Calculated properties

Formula; Space group; System; measured; Theory; Result
AgGe₂Y₂; P4/mbm; (100) plane strained biaxially by -1%; -; PBEsol; "energy relative to the unstrained cell 1.984 meV/atom; mean in-plane stress, positive in tension -1.469 GPa"
As₂MnNb; P3̄m1; (0001) plane strained biaxially by -1%; -; r²SCAN; calculated band gap 0.00 eV
AlH₆NbZr₂; Amm2; under 1.5 GPa; -; rVV10; "lattice constant a 5.940 Å; lattice constant b 3.070 Å; lattice constant c 11.16 Å; density 5.030 g/cm³; mean distance to the nearest neighbour 1.978 Å"
N₅Sc₃Y₂; C2/m; -0.8% [100] uniaxial strain; -; MACE-MPA-0 (machine-learned potential); "energy relative to the unstrained cell 0.947 meV/atom; uniaxial stress, positive in tension -2.923 GPa"
Cu₅NiSn₂; Amm2; (010) plane strained biaxially by -1%; -; PET-OMat-S (machine-learned potential); "energy relative to the unstrained cell 1.570 meV/atom; mean in-plane stress, positive in tension -1.689 GPa"
AgCo₂Pd; P2/m; spin-polarized, FM; -; PBE; volume 14.0 Å³/atom
sphalerite (SZn); -; -; density = 4.09 g/cm³ (β, 300 K), a = 5.42 Å (zinc blende, 300 K); PBE; "density 4.012 g/cm³; mean distance to the nearest neighbour 2.357 Å; lattice constant a 5.444 Å; mean distance from the S site to its 4 nearest neighbours 2.357 Å"
Nb2WMo; Pmm2; +2% biaxial strain in the (001) plane, other dimensions held; -; MACE-MPA-0 (machine-learned potential); "energy relative to the unstrained cell 22.02 meV/atom; mean in-plane stress, positive in tension 9.775 GPa"